compound	system	functional	remark	work function difference (coated minus uncoated) [eV]
bare Ni(111)	ordered monolayer of the phosphonic acid C6H7O3P (R-PO(OH)2 → RPO3* + H2, R = phenyl), 4.81 molecules per nm², 2 per cell	BEEF-vdW on rev-vdW-DF2 geometries	this kind of calculation missed its lab check; such changes were mostly too negative	-1.13